| compound | functional | remark | chemisorption or physisorption energy (negative if bound) [eV] | formation energy relative to Al(s), CH₄(g), HCl(g) and H₂(g) [eV] |
|---|---|---|---|---|
| Al(CH₃)Cl₂ adsorbate on Mo(321) | rev-vdW-DF2 | this method missed its lab check; some starts fell apart, so it may be short-lived | -3.12 | -4.65 |